Calculated properties

Q: What does ωB97M-V//r2SCAN+rVV10 with a CCSD(T) cluster correction give for the reaction Ge-H* + SiH2Cl2 → Ge-SiH2Cl* + HCl (ligand exchange on a hydrogen-ended surface) on germanium (100)-(2×1) surface, dimer dangling bonds each saturated by one H (A = 1.28 nm² per surface cell) (remark: not checked against measurements)?
A: The ΔE_ads before reaction (negative if bound) is -0.36 eV, the overall reaction energy, from separated reactants to separated products is 0.45 eV, the E_rxn with the gaseous product still adsorbed, relative to the separated reactants is 0.22 eV and the energy required to desorb the gaseous product is 0.24 eV.

Q: What does HSE06-D3(BJ)//r2SCAN+rVV10 with a CCSD(T) cluster correction give for the etch step (*O)3Si(CH3) + HF(g) → (*O)2SiF(CH3) + *OH (HF breaking the Si-O back bond) on α-cristobalite SiO2 (101) slab, Si-CH3 coverage 4.9 nm⁻² (simulation cell of 1.63 nm²) (remark: not checked against measurements)?
A: The energy of adsorption before reaction (negative = favourable) is -0.37 eV and the energy of the product state with respect to the non-interacting reactants is 0.64 eV.

Q: What does r2SCAN+rVV10 give for the reaction Si4H10(g) → Si2H5* + Si2H5* (dissociative adsorption; Si2H5 goes to the Si rest atom and Si2H5 to the Si adatom) at an adatom and the nearest rest atom (bare Si and bare Si) on clean Si(111)-2×2 with adatoms (1.54 nm² cell) (remark: not checked against measurements)?
A: The ΔE_ads before reaction (negative if bound) is -0.52 eV and the overall reaction energy, from the separated reactants to the product is -2.39 eV.